First-principles data

* orthorhombic Al1 Pt1 Y1 (space group Pnma, orthorhombic), r2SCAN structure, axes b < a < c: r²SCAN ballistic conductance per unit area across the (001) plane 0.314 ×10¹⁵ S/m², ballistic conductance per unit area across the (100) plane 0.399 ×10¹⁵ S/m², ballistic conductance per unit area across the (010) plane 0.418 ×10¹⁵ S/m², ballistic conductance per unit area across the (110) plane 0.431 ×10¹⁵ S/m², ballistic conductance per unit area across the (101) plane 0.392 ×10¹⁵ S/m², ballistic conductance per unit area across the (011) plane 0.400 ×10¹⁵ S/m²
* CaPtIn (space group Pnma), r2SCAN structure, axes b < a < c: LAK ballistic conductance per unit area across the (111) plane 0.506 ×10¹⁵ S/m²
* YNi4Si (space group Cmmm), r2SCAN structure, axes c < a < b: LAK ballistic conductance per unit area across the (111) plane 0.652 ×10¹⁵ S/m²
* YPd2Ge (space group Pnma), r2SCAN structure, axes c < b < a: GGA-PBEsol ballistic conductance per unit area across the (111) plane 0.229 ×10¹⁵ S/m²
* orthorhombic dinickel silicide, r2SCAN structure, axes b < a < c: r²SCAN ballistic conductance per unit area across the (001) plane 0.601 ×10¹⁵ S/m², ballistic conductance per unit area across the (100) plane 0.676 ×10¹⁵ S/m², ballistic conductance per unit area across the (010) plane 0.642 ×10¹⁵ S/m², ballistic conductance per unit area across the (110) plane 0.671 ×10¹⁵ S/m², ballistic conductance per unit area across the (101) plane 0.674 ×10¹⁵ S/m², ballistic conductance per unit area across the (011) plane 0.636 ×10¹⁵ S/m²
* orthorhombic Ge4 Y3 (space group Cmcm, orthorhombic), r2SCAN structure, axes a < b < c: LAK ballistic conductance per unit area across the (001) plane 0.280 ×10¹⁵ S/m², ballistic conductance per unit area across the (100) plane 0.290 ×10¹⁵ S/m², ballistic conductance per unit area across the (010) plane 0.226 ×10¹⁵ S/m², ballistic conductance per unit area across the (110) plane 0.284 ×10¹⁵ S/m², ballistic conductance per unit area across the (101) plane 0.289 ×10¹⁵ S/m², ballistic conductance per unit area across the (011) plane 0.233 ×10¹⁵ S/m²
* rhombohedral Ca3 Pd2 (space group R-3, rhombohedral), r2SCAN structure: LAK ballistic conductance per unit area across the (0001) plane 0.273 ×10¹⁵ S/m², ballistic conductance per unit area across the (10-10) plane 0.226 ×10¹⁵ S/m², ballistic conductance per unit area across the (11-20) plane 0.226 ×10¹⁵ S/m², ballistic conductance per unit area across the (10-11) plane 0.234 ×10¹⁵ S/m²
* B2 YMg (space group Pm-3m, cubic), r2SCAN structure: r²SCAN + SOC ballistic conductance per unit area across the (001) plane 0.608 ×10¹⁵ S/m², ballistic conductance per unit area across the (110) plane 0.637 ×10¹⁵ S/m², ballistic conductance per unit area across the (111) plane 0.600 ×10¹⁵ S/m²
* CaRh2Si2 (space group I4/mmm), r2SCAN structure: r²SCAN ballistic conductance per unit area across the (001) plane 0.529 ×10¹⁵ S/m², ballistic conductance per unit area across the (100) plane 0.422 ×10¹⁵ S/m², ballistic conductance per unit area across the (110) plane 0.417 ×10¹⁵ S/m², ballistic conductance per unit area across the (101) plane 0.439 ×10¹⁵ S/m², ballistic conductance per unit area across the (111) plane 0.424 ×10¹⁵ S/m²
* D022 Al3Ta (space group I4/mmm), r2SCAN structure: r²SCAN + SOC ballistic conductance per unit area across the (001) plane 0.0915 ×10¹⁵ S/m², ballistic conductance per unit area across the (100) plane 0.0960 ×10¹⁵ S/m², ballistic conductance per unit area across the (110) plane 0.0928 ×10¹⁵ S/m², ballistic conductance per unit area across the (101) plane 0.0991 ×10¹⁵ S/m², ballistic conductance per unit area across the (111) plane 0.0954 ×10¹⁵ S/m²
* orthorhombic C2 Co1 Lu1 (space group Amm2, orthorhombic), r2SCAN structure, axes a < b < c: GGA-PBEsol ballistic conductance per unit area across the (111) plane 0.428 ×10¹⁵ S/m²
* ZrIn3 (space group I4/mmm), r2SCAN structure: HSE ballistic conductance per unit area across the (001) plane 0.235 ×10¹⁵ S/m², ballistic conductance per unit area across the (100) plane 0.372 ×10¹⁵ S/m², ballistic conductance per unit area across the (110) plane 0.377 ×10¹⁵ S/m², ballistic conductance per unit area across the (101) plane 0.368 ×10¹⁵ S/m², ballistic conductance per unit area across the (111) plane 0.374 ×10¹⁵ S/m²
* AlB2-type TaB2 (space group P6/mmm): HSE (remark: not checked against measurements) ballistic conductance per unit area across the (0001) plane 1.32 ×10¹⁵ S/m², ballistic conductance per unit area across the (10-10) plane 1.29 ×10¹⁵ S/m², ballistic conductance per unit area across the (11-20) plane 1.31 ×10¹⁵ S/m², ballistic conductance per unit area across the (10-11) plane 1.30 ×10¹⁵ S/m², ballistic conductance per area, mean over all planes 1.30 ×10¹⁵ S/m²
* tetragonal InBi (indium monobismuthide) (space group P4/nmm, tetragonal), r2SCAN structure: LAK (remark: without dispersion, so weakly bound layers or chains may lie too far apart) ballistic conductance per unit area across the (001) plane 0.152 ×10¹⁵ S/m², ballistic conductance per unit area across the (100) plane 0.194 ×10¹⁵ S/m², ballistic conductance per unit area across the (110) plane 0.207 ×10¹⁵ S/m², ballistic conductance per unit area across the (101) plane 0.186 ×10¹⁵ S/m², ballistic conductance per unit area across the (111) plane 0.204 ×10¹⁵ S/m²
* ZrTi2H4 (space group Fd-3m), r2SCAN structure: HSE (remark: its Fermi surface is small, so slight doping could change this greatly; this method found a gap on its coarse mesh, which may be false) ballistic conductance per unit area across the (001) plane 0.0112 ×10¹⁵ S/m², ballistic conductance per unit area across the (110) plane 0.0117 ×10¹⁵ S/m², ballistic conductance per unit area across the (111) plane 0.0116 ×10¹⁵ S/m²
* orthorhombic Cu1 Mg2 (space group Fddd, orthorhombic), with a the shortest axis and c the longest: TASK (remark: not checked against measurements) ballistic conductance per unit area across the (001) plane 0.403 ×10¹⁵ S/m², ballistic conductance per unit area across the (100) plane 0.520 ×10¹⁵ S/m², ballistic conductance per unit area across the (010) plane 0.462 ×10¹⁵ S/m², ballistic conductance per unit area across the (110) plane 0.502 ×10¹⁵ S/m², ballistic conductance per unit area across the (101) plane 0.514 ×10¹⁵ S/m², ballistic conductance per unit area across the (011) plane 0.451 ×10¹⁵ S/m²
* La7Ni16 (space group I-42m), r2SCAN structure: LAK ballistic conductance per unit area across the (001) plane 0.231 ×10¹⁵ S/m², ballistic conductance per unit area across the (100) plane 0.217 ×10¹⁵ S/m², ballistic conductance per unit area across the (110) plane 0.224 ×10¹⁵ S/m², ballistic conductance per unit area across the (101) plane 0.226 ×10¹⁵ S/m², ballistic conductance per unit area across the (111) plane 0.227 ×10¹⁵ S/m²
* tetragonal Ca1 Co2 Si2 (space group I4/mmm, tetragonal), r2SCAN structure: GGA-PBEsol ballistic conductance per unit area across the (001) plane 0.560 ×10¹⁵ S/m², ballistic conductance per unit area across the (100) plane 0.463 ×10¹⁵ S/m², ballistic conductance per unit area across the (110) plane 0.461 ×10¹⁵ S/m², ballistic conductance per unit area across the (101) plane 0.485 ×10¹⁵ S/m², ballistic conductance per unit area across the (111) plane 0.467 ×10¹⁵ S/m²
* hexagonal Ga1 Mg2 (space group P-62c, hexagonal), r2SCAN structure: HSE ballistic conductance per unit area across the (0001) plane 0.402 ×10¹⁵ S/m², ballistic conductance per unit area across the (10-10) plane 0.279 ×10¹⁵ S/m², ballistic conductance per unit area across the (11-20) plane 0.279 ×10¹⁵ S/m², ballistic conductance per unit area across the (10-11) plane 0.366 ×10¹⁵ S/m²
* orthorhombic Ge1 Pd1 Zr1 (space group Pnma, orthorhombic), r2SCAN structure, axes b < a < c: GGA-PBEsol (remark: its Fermi surface is small, so slight doping could change this greatly) ballistic conductance per unit area across the (111) plane 0.0525 ×10¹⁵ S/m²
* orthorhombic Rh1 Si1 Ta1 (space group Pnma, orthorhombic), r2SCAN structure, axes b < a < c: LAK ballistic conductance per unit area across the (001) plane 0.131 ×10¹⁵ S/m², ballistic conductance per unit area across the (100) plane 0.128 ×10¹⁵ S/m², ballistic conductance per unit area across the (010) plane 0.159 ×10¹⁵ S/m², ballistic conductance per unit area across the (110) plane 0.149 ×10¹⁵ S/m², ballistic conductance per unit area across the (101) plane 0.126 ×10¹⁵ S/m², ballistic conductance per unit area across the (011) plane 0.154 ×10¹⁵ S/m²
* ZrPd (space group Cmcm), r2SCAN structure, axes a < c < b: HSE (remark: the lattice has imaginary phonons at 295 K in one or more functionals) ballistic conductance per unit area across the (111) plane 0.434 ×10¹⁵ S/m²
* D019 lanthanum trialuminide, r2SCAN structure: GGA-PBEsol ballistic conductance per unit area across the (0001) plane 0.467 ×10¹⁵ S/m², ballistic conductance per unit area across the (10-10) plane 0.223 ×10¹⁵ S/m², ballistic conductance per unit area across the (11-20) plane 0.226 ×10¹⁵ S/m², ballistic conductance per unit area across the (10-11) plane 0.394 ×10¹⁵ S/m²
* tetragonal Bi3 In4 Pb1 (space group I4/mcm, tetragonal), r2SCAN structure: HSE (remark: without dispersion, so weakly bound layers or chains may lie too far apart) ballistic conductance per unit area across the (001) plane 0.176 ×10¹⁵ S/m², ballistic conductance per unit area across the (100) plane 0.378 ×10¹⁵ S/m², ballistic conductance per unit area across the (110) plane 0.357 ×10¹⁵ S/m², ballistic conductance per unit area across the (101) plane 0.337 ×10¹⁵ S/m², ballistic conductance per unit area across the (111) plane 0.339 ×10¹⁵ S/m²
* V2CAs (space group P63/mmc), r2SCAN structure: r²SCAN ballistic conductance per unit area across the (0001) plane 0.776 ×10¹⁵ S/m², ballistic conductance per unit area across the (10-10) plane 0.595 ×10¹⁵ S/m², ballistic conductance per unit area across the (11-20) plane 0.594 ×10¹⁵ S/m², ballistic conductance per unit area across the (10-11) plane 0.603 ×10¹⁵ S/m²
* orthorhombic Hf1 P1 V1 (space group Pnma, orthorhombic), r2SCAN structure, axes b < a < c: GGA-PBEsol ballistic conductance per unit area across the (111) plane 0.361 ×10¹⁵ S/m²
* orthorhombic Al1 Cu3 (space group Pmmn, orthorhombic), r2SCAN structure, axes a < c < b: HSE ballistic conductance per unit area across the (001) plane 0.936 ×10¹⁵ S/m², ballistic conductance per unit area across the (100) plane 1.06 ×10¹⁵ S/m², ballistic conductance per unit area across the (010) plane 0.947 ×10¹⁵ S/m², ballistic conductance per unit area across the (110) plane 1.01 ×10¹⁵ S/m², ballistic conductance per unit area across the (101) plane 1.02 ×10¹⁵ S/m², ballistic conductance per unit area across the (011) plane 0.963 ×10¹⁵ S/m²
* fcc iridium (space group Fm-3m, cubic): r²SCAN (VASP) (remark: not checked against measurements) ballistic conductance per unit area across the (001) plane 2.01 ×10¹⁵ S/m², ballistic conductance per unit area across the (110) plane 2.00 ×10¹⁵ S/m², ballistic conductance per unit area across the (111) plane 1.89 ×10¹⁵ S/m², ballistic conductance per area, mean over all planes 2.00 ×10¹⁵ S/m²
* YRh5 (space group P6/mmm): TASK (remark: not checked against measurements; the lattice has imaginary phonons at 295 K in one or more functionals) ballistic conductance per unit area across the (0001) plane 1.13 ×10¹⁵ S/m², ballistic conductance per unit area across the (10-10) plane 0.853 ×10¹⁵ S/m², ballistic conductance per unit area across the (11-20) plane 0.887 ×10¹⁵ S/m², ballistic conductance per unit area across the (10-11) plane 1.10 ×10¹⁵ S/m², ballistic conductance per area, mean over all planes 1.02 ×10¹⁵ S/m²
* cubic Hg1 Sr1 (space group Pm-3m, cubic), r2SCAN structure: GGA-PBEsol ballistic conductance per unit area across the (001) plane 0.468 ×10¹⁵ S/m², ballistic conductance per unit area across the (110) plane 0.519 ×10¹⁵ S/m², ballistic conductance per unit area across the (111) plane 0.543 ×10¹⁵ S/m²
* alpha-calcium metal: TASK (remark: not checked against measurements) ballistic conductance per unit area across the (001) plane 0.465 ×10¹⁵ S/m², ballistic conductance per unit area across the (110) plane 0.451 ×10¹⁵ S/m², ballistic conductance per unit area across the (111) plane 0.449 ×10¹⁵ S/m², ballistic conductance per area, mean over all planes 0.454 ×10¹⁵ S/m²
* LaRhSi3 (space group I4mm), r2SCAN structure: r²SCAN + SOC ballistic conductance per unit area across the (001) plane 0.394 ×10¹⁵ S/m², ballistic conductance per unit area across the (100) plane 0.430 ×10¹⁵ S/m², ballistic conductance per unit area across the (110) plane 0.445 ×10¹⁵ S/m², ballistic conductance per unit area across the (101) plane 0.441 ×10¹⁵ S/m², ballistic conductance per unit area across the (111) plane 0.445 ×10¹⁵ S/m²